Computed values

Q: What does transition-state theory on HSE06-D3(BJ)//r²SCAN+rVV10 give for the reaction O-GaMe2* + glycol → O-GaMe(OCH2CH2OH)* + CH4 (co-reactant's ligand exchange; following O-H* + GaMe3 → O-GaMe2* + CH4; the grafted Ga is bonded to one O and one OH of the surface) on α-cristobalite SiO2(101) with a single-silanol surface concentration of 4.9 × 10¹⁴ cm⁻² (1.63 nm² surface cell) (remark: r2SCAN+rVV10 missed its lab check on barriers)?
A: The log10 of the rate constant of crossing the barrier in s⁻¹ (from the adsorbed state, 100 °C) is -4.1, the log10 of the rate constant of crossing the barrier in s⁻¹ (from the adsorbed state, 200 °C) is -0.7, the log10 of the rate constant of crossing the barrier in s⁻¹ (from the adsorbed state, 300 °C) is 1.6 and the log10 of the rate constant of crossing the barrier in s⁻¹ (from the adsorbed state, 400 °C) is 3.1.